B3LYP-D4/C-PCM with no outer waters predicts that [Ga(CH3N5)(OH)(H2O)4]²⁺(aq) (octahedral, singlet, ligand bound by 1 ring N, protonated at ring N; ligand, in any protonation state: 5-aminotetrazolate) has a highest harmonic frequency of 3823 cm-1.
B3LYP-D4/C-PCM with no outer waters gives the [TiOF(H2O)4]⁺ cation in water (six-coordinate, distorted octahedral, singlet spin state) a highest harmonic frequency of 3839 cm-1.